Computed values

r²SCAN predicts that tetragonal YLu5Ru4Ni2 (I4/mmm, #139) has a crystallographic density D_x of 11.29 g/cm³, a mean nearest-neighbour distance of 2.845 Å, a lattice constant a of 4.720 Å, a c-axis lattice parameter of 19.62 Å, an average distance between Y and its 8 nearest neighbours of 2.925 Å and an average distance between Lu and its 8 nearest neighbours of 2.861 Å.

r2SCAN+D3(BJ) predicts that monoclinic TiSn2TaSe6S2 (Pm, #6) has a crystallographic density D_x of 5.747 g/cm³, a mean nearest-neighbour distance of 2.547 Å, a lattice constant a of 6.043 Å, a b lattice parameter of 3.635 Å, a c-axis lattice parameter of 13.21 Å and a lattice angle β of the conventional cell of 90.14 °.

rev-vdW-DF2 predicts that orthorhombic W3S4TeSe (Imm2, #44) has a crystallographic density D_x of 8.098 g/cm³, a mean nearest-neighbour distance of 2.482 Å, a lattice constant a of 3.246 Å, a b lattice parameter of 39.92 Å, a c-axis lattice parameter of 5.609 Å and an average distance between Se and its 3 nearest neighbours of 2.525 Å.

GGA-PBEsol gives Cd2SeS (P-4m2) a crystallographic density D_x of 5.266 g/cm³, a mean nearest-neighbour distance of 2.561 Å, an average distance between S and its 4 nearest neighbours of 2.540 Å and an average distance between Se and its 4 nearest neighbours of 2.624 Å.

r²SCAN predicts that orthorhombic FeOsAl4 (Pmc21, #26) has a crystallographic density D_x of 7.205 g/cm³, a mean nearest-neighbour distance of 2.530 Å, a lattice constant a of 4.089 Å, a b lattice parameter of 7.923 Å, a c-axis lattice parameter of 5.036 Å and an average distance between Fe and its 10 nearest neighbours of 2.597 Å.

r²SCAN predicts that orthorhombic Ba5SrZrO8 (Immm, #71) has a crystallographic density D_x of 5.422 g/cm³, a mean nearest-neighbour distance of 2.420 Å, a lattice constant a of 7.467 Å, a b lattice parameter of 7.647 Å, a c-axis lattice parameter of 10.66 Å and an average distance between Sr and its 6 nearest neighbours of 2.642 Å.

r²SCAN predicts that HfZr7S4 (Cm) has a crystallographic density D_x of 6.453 g/cm³, a mean nearest-neighbour distance of 2.645 Å, a lattice constant a of 24.52 Å, a b lattice parameter of 3.434 Å, a c-axis lattice parameter of 5.954 Å and a lattice angle β of the conventional cell of 104.0 °.

HSE06 predicts that monoclinic Ag4Hf2S4TeSe (Cm, #8) has a crystallographic density D_x of 6.373 g/cm³, a mean nearest-neighbour distance of 2.496 Å, a lattice constant a of 19.83 Å, a b lattice parameter of 3.907 Å, a c-axis lattice parameter of 7.561 Å and a lattice angle β of the conventional cell of 92.14 °.

r²SCAN predicts that orthorhombic MgCd2Y3Cu3 (Amm2, #38) has a crystallographic density D_x of 6.254 g/cm³, a mean nearest-neighbour distance of 2.810 Å, a lattice constant a of 3.922 Å, a b lattice parameter of 12.89 Å, a c-axis lattice parameter of 7.420 Å and an average distance between Mg and its 12 nearest neighbours of 3.097 Å.

GGA-PBEsol gives orthorhombic magnesium cyanamide (F222, #22) a crystallographic density D_x of 1.913 g/cm³, a mean nearest-neighbour distance of 1.438 Å and an average distance between Mg and its 4 nearest neighbours of 2.059 Å.

HSE06 gives monoclinic Cs2KRbTe6 (Cm, #8) a crystallographic density D_x of 4.348 g/cm³, a mean nearest-neighbour distance of 3.172 Å, a lattice constant a of 11.79 Å, a b lattice parameter of 8.720 Å, a c-axis lattice parameter of 8.588 Å and a lattice angle β of the conventional cell of 90.06 °.

r²SCAN predicts that tetragonal Hf2ZrAuN (P4/mmm, #123) has a crystallographic density D_x of 12.80 g/cm³, a mean nearest-neighbour distance of 2.381 Å, an average distance between Hf and its 2 nearest neighbours of 2.194 Å and an average distance between Zr and its 2 nearest neighbours of 2.221 Å.